DFT results

Calculations on a neutral cadmium vacancy (V_Cd) (next to 1 Se and 3 Te) in monoclinic Cd4HgSeTe4 [No. 8] (30-atom supercell, elemental reference states) with DFT (PBEsol) (remark: doubtful) yield a defect formation energy of 2.40 eV.